Calculated properties

At the optB88-vdW//rev-vdW-DF2 level, the reaction Mo((CH3)3CN)(N(CH3)2)2* → Mo((CH3)3CN)(N(CH3)2)* + N(CH3)2* on Mo(110) (remark: the same calculation in rev-vdW-DF2 missed its lab check) shows an Ea from the adsorbed reactant of 0.59 eV.
At the rev-vdW-DF2 level, the reaction Zn(C2H5)(acac)* → Zn(acac)* + C2H5* on Ru(0001) (acac: acetylacetonate) (remark: this method missed its lab check) shows an Ea from the adsorbed reactant of 0.29 eV and a transition-state level on the energy profile, with the gas-phase reactant as zero of -2.31 eV.
At the r²SCAN+rVV10//rev-vdW-DF2 level, F–H bond scission of HF* to F* + H* over Ir(111) (remark: the same calculation in rev-vdW-DF2 missed its lab check) shows an Ea from the adsorbed reactant of 0.44 eV and a transition-state level on the energy profile, with the gas-phase reactant as zero of 0.22 eV.
According to r²SCAN+rVV10//rev-vdW-DF2, the reaction NO* → N* + O* on Rh(111) (remark: the same calculation in rev-vdW-DF2 missed its lab check; the slab's lower magnetic state isn't used) has an Ea from the adsorbed reactant of 1.53 eV.
According to optB88-vdW//rev-vdW-DF2, scission of surface-bound CHCHC into surface-bound C₂H₂ and a carbon adatom on the Ni/Si termination of NiSi(111) (remark: the same calculation in rev-vdW-DF2 missed its lab check; the surface itself rearranges; a much lower path may exist) has an Ea from the adsorbed reactant of 1.81 eV.
According to r²SCAN+rVV10//rev-vdW-DF2, the splitting of adsorbed CH₃C into adsorbed CH₂C and one hydrogen adatom on the silicon-terminated (10-11) plane of hexagonal MoSi₂ (remark: the same calculation in rev-vdW-DF2 missed its lab check) has an Ea from the adsorbed reactant of 0.45 eV.
At the RPBE//rev-vdW-DF2 level, conversion of the ring species cyclo[CCHCHCHCH]* to cyclo[CCCHCHCH]* with release of H* onto Co/Si-terminated CoSi(100) shows an Ea from the adsorbed reactant of 1.02 eV.
At the r²SCAN+rVV10//rev-vdW-DF2 level, the surface reaction AlH(CH₃)Cl* → Al(CH₃)Cl* + H* on the Al-terminated γ-TiAl(110) surface (remark: the same calculation in rev-vdW-DF2 missed its lab check; the slab's lower magnetic state isn't used) shows an Ea from the adsorbed reactant of 0.05 eV and a transition-state level on the energy profile, with the gas-phase reactant as zero of -1.95 eV.